First-principles data

At the DFT-LDA level, HfTi5N6 (space group P2/m) (remark: doubtful: it includes the strain energy of another functional's geometry) shows a formation energy of -2.45 eV per atom.
According to GGA-PBE, a Si dopant on a Ge site (Si_Ge) (site 7 of 7) in SnGe7 (space group Cm) (1/28 substitution) has a computed gap between filled and empty levels of 0.000 eV.
At the HSE06 hybrid DFT level, Co2Br5Cl (space group Amm2) (remark: doubtful: it includes the strain energy of another functional's geometry) shows an energy of mixing from CoCl3 and CoBr3 in the P63/mcm structure of 0.603 meV/atom.
At the GGA-PBE level, neutral antisite Ga on the Al sublattice (Ga_Al) (next to 1 N) in Ga2Al2N3P (space group P3m1) (relative to the pure elements, supercell of 32 atoms) (remark: doubtful: it includes the strain energy of another functional's geometry) shows a formation energy of 0.86 eV.